Calculated properties

Sc6WBi2 [P-62m] by r2SCAN meta-GGA => N_3d(E$_F$) of Sc in states/(eV·Sc atom) 0.44, N_5d(E$_F$) of W in states/(eV·W atom) 0.059, N_6s(E$_F$) of Bi in states/(eV·Bi atom) 0.004, N_6p(E$_F$) of Bi in states/(eV·Bi atom) 0.043